Computed values

Within HSE06 ΔSCF on r2SCAN+rVV10 geometries, a surface O atom (bonded to Si, and to Hf of the adsorbate; 0.3 Å below the adsorbate-free surface's top heavy atom) beside reacted Hf(OEt)4 (turned into C8H21HfO4 (with H from the slab, on O)) on (101) surface of α-cristobalite SiO2 with a single-silanol density of 4.9 nm⁻² (coverage 0.61 per nm²) (remark: its lab check passed, but had no case like this; other products may be lower) is found to have an O 1s core-level binding energy (CLBE, from the surface's pre-adsorption vacuum level, aligned to one measured peak) of 535.92 eV and a ΔE_B(O 1s) relative to the substrate line of -2.03 eV.